Crystal  System  Method  Remark  ¹⁷O quadrupole coupling constant (C_Q) [MHz]
low-density non-crystalline InGaZnO4 (mass density 5.24 g/cm³)  O atom (bonded to 2 In, 1 Ga and 1 Zn at 2.08 to 2.33 Å), quenched structure 1, no defects  HSE06 on r²SCAN geometries  such values missed their lab check; a learned potential made the glass  -3.33